Computed values

crystal, space group, measured, method, remark, theoretical Eg [eV]
PbSe, P6_3/mmc, "PbSe (cubic, Fm-3m): band gap 0.28 eV", WC, -, 1.07
Zn2C, Fm-3m, -, LDA+SOC, doubtful: so small a gap may close between the k-points, 0.02
NaLaFeTaO6, F-43m, -, vdW-DF-C09, -, 0.00
PbSrZr2O6, P4/mmm, -, DFT-PBEsol, -, 3.08